Computed values

Calculations on the Σ = 5 [001] symmetric tilt boundary on (310) in face-centered cubic Cu (uniaxially strained along the GB normal at 0 K with no lateral relaxation, 40-site bicrystal, minimum width 3.6 Å, GB spacing 12 Å, kinetic-energy cutoff 450 eV, strain from the length of the clean bicrystal) with r2SCAN (remark: not fully relaxed) yield a max. cavity radius r_max (to nearest nucleus, ε = 24%) of 3.0 angstrom and a maximum sideways shift between adjacent atoms at a strain of 24% of 2.2 angstrom.